Computed values

| crystal | symmetry | system | theory | remark | result |
|---|---|---|---|---|---|
| monoclinic ordered Sn0.1Ge0.9 | #8 | neutral point defect V_Ge (site 2 of 9), 30 atoms/cell | DFT-PBEsol | doubtful: it relaxed to a cell whose proportions differ from the given one's by over 8% | density of states within about 0.4 eV of the Fermi level 0.247 states/eV per atom |
| rhombohedral NbZrCN | #160 | neutral point defect V_Nb, 28 atoms/cell | DFT (r2SCAN) | - | density of states within about 0.4 eV of the Fermi level 0.249 states/eV per atom |
| Hf3WAl2C2 | P3m1 | P substituting for C (next to 3 Hf and 3 W), 1 in 8 | DFT-PBEsol | - | density of states within about 0.4 eV of the Fermi level 0.342 states/eV per atom |
| Fe3Pt2Pd3Ni4 | P2/m | Cu substituting for Ni (next to 4 Fe, 2 Ni, 3 Pd and 3 Pt), 12.5% Cu | DFT-PBEsol | - | density of states within about 0.4 eV of the Fermi level 0.919 states/eV per atom; spin polarisation near the Fermi level -52.23 %; net spin moment of the cell 26.98 μB; largest spin moment on one atom 3.106 μB |
| rhombohedral Si4CGe3 | #160 | neutral point defect C_Si (site 2 of 4), 32 atoms/cell | DFT (r2SCAN) | - | density of states within about 0.4 eV of the Fermi level 0.091 states/eV per atom |
| monoclinic ordered WGe0.5Si1.5 | #10 | - | WC | - | density of states within about 0.4 eV of the Fermi level 0.160 states/eV per atom |
| orthorhombic IrRuW2O8 | #35 | - | DFT-PBE | doubtful | density of states within about 0.4 eV of the Fermi level 0.362 states/eV per atom |
| Ti2CdPb | I4/mmm | neutral Cd interstitial, 32-atom cell | DFT (r2SCAN) | - | density of states within about 0.4 eV of the Fermi level 0.810 states/eV per atom |
| orthorhombic ordered W0.5Mo0.5 | #67 | -1.6% biaxial epitaxial strain on (001), i.e. {110} referred to the cubic parent cell | DFT-PBEsol | doubtful | density of states within about 0.4 eV of the Fermi level 0.520 states/eV per atom |
| tetragonal ZrTaBa2O6 | #123 | - | SCAN | - | density of states within about 0.4 eV of the Fermi level 0.185 states/eV per atom |
| orthorhombic Hf4CN3 | #65 | neutral point defect C_N (site 2 of 2), 32 atoms/cell | DFT-PBE | - | density of states within about 0.4 eV of the Fermi level 0.257 states/eV per atom |
| HfZrMo4 | F-43m | W substituting for Mo, 25% W | DFT-PBEsol | - | density of states within about 0.4 eV of the Fermi level 0.561 states/eV per atom |